Formula & Case & Theory & Remark & IR intensity per cell from the dynamic dipole normal to the surface [km/mol] \\
\hline
α-cristobalite SiO$_2$(101) surface with 4.9 single silanol groups per nm² & band of the Si-O stretch of OH bonded to La and Si (2 modes per cell) at the reacting site before the step La-O-H* + Hf(NMe2)4 → La-O-Hf(NMe2)3* + HNMe2 (earlier: LaCp3 binds at O-H and loses Cp as CpH, then H2O replaces the grafted group's Cp with OH, releasing CpH (twice)), 1.6 nm² per periodic cell & rev-vdW-DF2 & not checked against measurements; other bonds also changed, which the equation doesn't show & 83 \\